[HSE06 hybrid DFT] La2AgAl7 (P-4m2), neutral La_i, 30-atom cell: N(E) within ~0.4 eV of EF = 0.349 states/eV per atom